DFT results

According to r²SCAN, a dilute Cu solute in Hf5Si4 (space group P41212) has a Cu solution energy E_sol of 0.88 eV, an enthalpy of solution of Cu at saturation of 1.17 eV, a lattice volume change per dissolved copper atom of 1.2 Å^3 and a change in heat of solution ΔH_sol on going from the elemental reference to saturation of 0.28 eV.